DFT (r2SCAN) run on rhombohedral Ba4 Cu1 O12 W2 Y1 (space group R-3m) finished: shear modulus = 28 GPa, Young's modulus = 79 GPa
DFT (r2SCAN) run on Na2CdSiO4 (space group I-42m) finished: shear modulus = 31 GPa, Young's modulus = 82 GPa
DFT (r2SCAN) run on hexagonal Al2 Co1 Hf6 (space group P-62m) finished: shear modulus = 70 GPa, Young's modulus = 177 GPa
r2SCAN+rVV10 run on orthorhombic In2 Pb1 S4 (space group Pnma) finished: shear modulus = 29 GPa, Young's modulus = 77 GPa
r2SCAN+rVV10 run on orthorhombic Ba1 Te3 Zr1 (space group Pnma) finished: shear modulus = 21 GPa, Young's modulus = 54 GPa
DFT (r2SCAN) run on Ca7Nb8VF48 (space group P-1) finished: shear modulus = 12 GPa, Young's modulus = 22 GPa
r2SCAN+rVV10 run on tetragonal ordered Sr0.8Ca0.2O (space group I4/m) finished: shear modulus = 64 GPa, Young's modulus = 159 GPa
DFT (r2SCAN) run on orthorhombic Al1 B4 Cr2 V1 (space group Pmmm) finished: shear modulus = 201 GPa, Young's modulus = 457 GPa
DFT (r2SCAN) run on hexagonal Cl7 Se1 V3 (space group P63mc) finished: shear modulus = 10 GPa, Young's modulus = 24 GPa
DFT (r2SCAN) run on cubic C1 N3 Ta4 (space group Pm-3m) finished: shear modulus = 158 GPa, Young's modulus = 412 GPa
DFT (r2SCAN) run on monoclinic Ge1 S5 Sc6 (space group C2/m) finished: shear modulus = 62 GPa, Young's modulus = 154 GPa
DFT (r2SCAN) run on orthorhombic Si2 Ta1 Zr3 (space group Fmm2) finished: shear modulus = 110 GPa, Young's modulus = 266 GPa
DFT (r2SCAN) run on monoclinic As1 Bi3 Te6 (space group Pm) finished: shear modulus = 13 GPa, Young's modulus = 31 GPa
DFT (r2SCAN) run on orthorhombic Ca4 Ga3 Pt1 (space group Pmm2) finished: shear modulus = 22 GPa, Young's modulus = 57 GPa
DFT (r2SCAN) run on monoclinic Ge2 O7 Sr1 Zr1 (space group C2) finished: shear modulus = 52 GPa, Young's modulus = 136 GPa
r2SCAN+rVV10 run on trigonal Cd1 Mg1 S1 Se1 (space group P3m1) finished: shear modulus = 17 GPa, Young's modulus = 45 GPa
DFT (r2SCAN) run on tetragonal Bi4 Pd4 Zr3 (space group I-42m) finished: shear modulus = 39 GPa, Young's modulus = 103 GPa
DFT (r2SCAN) run on monoclinic Cd2 Mg2 Se1 Te3 (space group C2) finished: shear modulus = 14 GPa, Young's modulus = 39 GPa
DFT (r2SCAN) run on monoclinic Al1 Fe6 Ga2 (space group Cm) finished: shear modulus = 71 GPa, Young's modulus = 184 GPa
r2SCAN+rVV10 run on tetragonal Ge1 Lu2 Te1 (space group I41/amd) finished: shear modulus = 48 GPa, Young's modulus = 117 GPa
r2SCAN+rVV10 run on Sc3TiO6 (space group Ia-3) finished: shear modulus = 81 GPa, Young's modulus = 213 GPa
r2SCAN+rVV10 run on tetragonal Pt6 Sb1 Sc1 (space group P4/mmm) finished: shear modulus = 68 GPa, Young's modulus = 186 GPa
DFT (r2SCAN) run on Tl4Mo5O17 (space group P-1) finished: shear modulus = 8 GPa, Young's modulus = 23 GPa
r2SCAN+rVV10 run on Ag2MoBr6 (space group P-31c) finished: shear modulus = 9 GPa, Young's modulus = 25 GPa
DFT (r2SCAN) run on trigonal yttrium oxysulfide finished: shear modulus = 71 GPa, Young's modulus = 179 GPa
r2SCAN+rVV10 run on Sr2La2O5 (space group Cmce) finished: shear modulus = 49 GPa, Young's modulus = 129 GPa
DFT (r2SCAN) run on orthorhombic manganese tetraboride (space group Pnnm) finished: shear modulus = 263 GPa, Young's modulus = 602 GPa
r2SCAN+rVV10 run on orthorhombic Cr1 Ge2 Sc1 (space group Pbam) finished: shear modulus = 78 GPa, Young's modulus = 186 GPa
DFT (PBEsol) run on Ni5Si2 (space group Cccm) finished: shear modulus = 57 GPa, Young's modulus = 157 GPa
r2SCAN+rVV10 run on tetragonal Cd2 Ga1 Li1 Te4 (space group I-4) finished: shear modulus = 14 GPa, Young's modulus = 38 GPa
DFT (r2SCAN) run on ScNi2Al (space group Fm-3m) finished: shear modulus = 68 GPa, Young's modulus = 176 GPa
r2SCAN+D4 run on orthorhombic S1 Si2 (space group Cmcm) finished: shear modulus = 28 GPa, Young's modulus = 67 GPa